When MgSiF6·6H2O (P21/c) is calculated with r²SCAN+rVV10, the nearest neighbours (H–O) is 0.97 Å, the nearest neighbours (Si–F) is 1.69 Å and the nearest neighbours (Mg–O) is 2.04 Å.

We ran DFT-r2SCAN on monoclinic BaRhIn (#14) and found that its nearest neighbours (Rh–In) is 2.59 Å and its nearest neighbours (Ba–Rh) is 3.08 Å.

When trigonal TlBiMnBr6 (#163) is calculated with r²SCAN+U+rVV10, the field gradient Vzz (Mn) is -0.32 ×10²¹ V/m², the field gradient's asymmetry (Mn) is 0.00, the quadrupole coupling size (Mn) is 2.56 MHz, the highest NQR line (Mn) is 0.769 MHz, the field gradient Vzz (Br) is -18.6 ×10²¹ V/m² and the field gradient's asymmetry (Br) is 0.77.

When monoclinic K3RhCl6 (#14) is calculated with r²SCAN+rVV10, the mean Bader charge (K) is 0.86 e, the mean Bader charge (Rh) is 1.03 e and the mean Bader charge (Cl) is -0.60 e.

We ran DFT-r2SCAN on monoclinic Ba2MgGa2 (#12) and found that its states at the Fermi level is 0.67 per eV per atom.

We ran DFT-r2SCAN on tetragonal Sc3Ru4Si (#123) and found that its formation energy is -0.60 eV/atom.

When Rb2LiAlBi2 (Ibam) is calculated with HSE06 with spin–orbit coupling, the hole mass in the heaviest direction is 8.3 m_e, the hole density of states mass is 0.70 m_e and the effective density of valence states at 300 K is 1.5e+19 per cm³.

When NaYCu2Sb2 (P-3m1) is calculated with DFT-r2SCAN, the resistivity times mean free path along worst axis is 151 ×10⁻¹⁶ Ω m².

We ran DFT-r2SCAN on orthorhombic La2TiN3H (#71) and found that its electron mass (along b) is 0.13 m_e, its electron mass (along a) is 0.75 m_e and its electron mass (along c) is 6.1 m_e.

We ran r²SCAN+rVV10 on K2PdP2S6 (Pnma) and found that its band centre from the valence band top (filled shells, S 3p) is -2.67 eV.

When tetragonal K4La6OsI14 (#128) is calculated with r²SCAN+rVV10, the electrons per atom (filled shells, K 3p) is 6.0, the band centre from the Fermi level (filled shells, K 3p) is -15.85 eV, the electrons per atom (filled shells, La 5d) is 2.0, the electrons per atom (filled shells, La 4f) is 0.2, the band centre from the Fermi level (filled shells, La 4f) is -2.76 eV and the electrons per atom (filled shells, Os 5d) is 6.8.

We ran r²SCAN+U on orthorhombic Cu2PaF8 (#42) and found that its nearest neighbours (Cu–F) is 1.97 Å and its nearest neighbours (Pa–F) is 2.13 Å.

We ran r²SCAN+rVV10 on Rb3KNa2Bi2 (P3m1) and found that its energy above hull is 3 meV/atom, its cohesive energy is 1.86 eV/atom, its density is 3.79 g/cm³ and its formation energy with spin-orbit coupling is -0.501 eV/atom.

When HoFeO3 (Pnma) is calculated with r²SCAN+U shifted to the HSE06 gap, the refractive index at long wavelengths is 2.17, the electronic permittivity is 4.72, the refractive index at 589 nm is 2.25, the birefringence at long wavelengths is 0.050, the birefringence at 589 nm is 0.058 and the Abbe number is 19. In the lab, it shows a size of the birefringence of 0.042 (orthorhombic perovskite, at 633 nm).

When Y2RuGa6 (P-3m1) is calculated with DFT-r2SCAN, the field gradient Vzz (Y) is 4.82 ×10²¹ V/m², the field gradient's asymmetry (Y) is 0.00, the field gradient Vzz (Ru) is -5.96 ×10²¹ V/m², the field gradient's asymmetry (Ru) is 0.00, the quadrupole coupling size (Ru) is 66.2 MHz and the highest NQR line (Ru) is 19.9 MHz.

When orthorhombic PdPt (#59) is calculated with DFT-r2SCAN, the site moments (Pd) is 0.39 μB and the site moments (Pt) is 0.51 μB.

We ran DFT-r2SCAN on Zr3Si2 (P4/mbm) and found that its nearest neighbours (Si–Si) is 2.45 Å and its nearest neighbours (Zr–Si) is 2.76 Å.

When La3Zn8Al3 (Immm) is calculated with DFT-r2SCAN, the plasma frequency is 3.35 eV, the rms Fermi velocity is 3.95 ×10⁵ m/s, the resistivity times mean free path is 19.0 ×10⁻¹⁶ Ω m², the lowest plasma frequency is 2.75 eV, the highest plasma frequency is 3.81 eV and the resistivity times mean free path along best axis is 14.7 ×10⁻¹⁶ Ω m².

When trigonal ScAu3Zn2 (#164) is calculated with DFT-r2SCAN, the reflectance (450 nm) is 54 %, the reflectance (550 nm) is 61 %, the reflectance (633 nm) is 68 % and the reflectance (650 nm) is 70 %.

When tetragonal CaIr2GaSi (#129) is calculated with DFT-r2SCAN, the shear modulus is 58.7 GPa, the Young's modulus is 156 GPa, the Poisson ratio is 0.33, the density is 10.1 g/cm³, the hydrostatic bulk modulus is 157 GPa and the universal anisotropy index is 0.17.

We ran DFT-r2SCAN on Sr2Ag3Zn4Sn (P-4m2) and found that its resistivity times mean free path along worst axis is 48.2 ×10⁻¹⁶ Ω m².

We ran DFT-r2SCAN on tetragonal Ag4SiP8 (#88) and found that its shear modulus is 40.1 GPa, its Young's modulus is 103 GPa, its Poisson ratio is 0.29, its density is 4.77 g/cm³, its hydrostatic bulk modulus is 79.9 GPa and its universal anisotropy index is 0.44.

We ran r²SCAN+U on orthorhombic CoSc2IrO8 (#65) and found that its shear modulus is 72.9 GPa, its Young's modulus is 192 GPa, its Poisson ratio is 0.32, its density is 5.74 g/cm³, its hydrostatic bulk modulus is 174 GPa and its universal anisotropy index is 3.1.

When CsKTl2Cl4 (P2/m) is calculated with r²SCAN+rVV10, the electrons per atom (filled shells, Cs 5p) is 6.0, the band centre from the valence band top (filled shells, Cs 5p) is -6.86 eV, the electrons per atom (filled shells, K 3p) is 6.0, the band centre from the valence band top (filled shells, K 3p) is -12.35 eV, the electrons per atom (filled shells, Tl 6s) is 1.9 and the band centre from the valence band top (filled shells, Tl 6s) is -3.29 eV.